Computed values

When triclinic CrV₂O₇ (P1̄) (element: Li) is calculated with the filling of voids (a learned potential's choice of filling), the inserted Li per f.u. is 1.